First-principles data

intermediate of the gas-phase ligand exchange Ir(MeCp)(chd) + AlH3 → IrH(chd) + AlH2(MeCp), singlet, with both the old and the new bonds; chd: 1,3-cyclohexadiene by r2SCAN-D4//ωB97X-D3(BJ) (remark: not checked against measurements) => enthalpy at 298 K with respect to the infinitely separated reactants -107.2 kJ mol⁻¹
intermediate of the gas-phase ligand exchange Ru(CH3)Cp(CO)2 + AlH3 → RuH(CH3)(CO)2 + AlH2Cp, singlet, with both the old and the new bonds by r2SCAN-D4//ωB97X-D3(BJ) (remark: not checked against measurements) => enthalpy at 298 K with respect to the infinitely separated reactants -76.7 kJ mol⁻¹
product adduct of the vapor-phase abstraction step MoCl$_{5}$ + CH$_{3}$ → MoCl$_{4}$ + CH$_{3}$Cl, triplet by PW6B95-D3(BJ)//ωB97X-D3(BJ) (remark: not checked against measurements) => enthalpy at 298 K with respect to the infinitely separated reactants -206.1 kJ mol⁻¹
the reactant complex of the gas-phase protolysis SiHCl3 + (CH3)2NNH2 → SiCl3NHN(CH3)2 + H2, singlet by ωB97M-V//ωB97X-D3(BJ) (remark: not checked against measurements) => enthalpy at 298 K with respect to the infinitely separated reactants -28.2 kJ mol⁻¹
reactant complex of the gas-phase reaction HfCp2Cl2 + Si(OH)3(Si(OH)3) → Hf(Si(OH)3)Cp2Cl + SiCl(OH)3, singlet; second reactant: a molecular model of an oxygen vacancy, which is an Si-Si bond; surface modeled: silica by PBE0-D3(BJ)//ωB97X-D3(BJ) (remark: not checked against measurements) => enthalpy at 298 K with respect to the infinitely separated reactants -40.2 kJ mol⁻¹
product complex of the gas-phase ligand exchange Rh(acac)(cod) + AlH3 → RhH(cod) + AlH2(acac), singlet; acac: acetylacetonate, cod: 1,5-cyclooctadiene by PW6B95-D3(BJ)//ωB97X-D3(BJ) (remark: not checked against measurements) => enthalpy at 298 K with respect to the infinitely separated reactants -272.7 kJ mol⁻¹
reactant complex of the gas-phase ligand exchange CoCp2 + AlCl3 → CoCpCl + AlCpCl2, doublet by ωB97M-V//ωB97X-D3(BJ) (remark: not checked against measurements) => enthalpy at 298 K with respect to the infinitely separated reactants -84.2 kJ mol⁻¹
pre-reaction complex for the gas-phase abstraction reaction Zn(C$_{2}$H$_{5}$)$_{2}$ + OH → Zn(CH$_{3}$CH)(C$_{2}$H$_{5}$) + H$_{2}$O, doublet by r2SCAN-D4//ωB97X-D3(BJ) (remark: not checked against measurements) => enthalpy at 298 K with respect to the infinitely separated reactants -189.1 kJ mol⁻¹